Computed values

Formula	Symmetry	System	experimental value	Theory	Result
ZnO	P42/mnm	+2% uniaxial strain along [001]	unstrained ZnO (P63mc): band gap 3.2 eV (bulk)	HSE06@PBE	calculated band gap 2.52 eV
BiRuO3	R3c	+1.2% uniaxial strain along [0001]	-	MACE-MPA-0 (machine-learned potential)	volume 12.9 Å³/atom
HgSiNSb	P3m1	-	-	DFT (PBE)	formation energy 0.37 eV/atom
Cs2Pt3S2Se2	Fmm2	-1% biaxial strain in the (001) plane	-	DFT (PBE)	energy relative to the unstrained cell 1.479 meV/atom; mean in-plane stress, positive in tension -0.770 GPa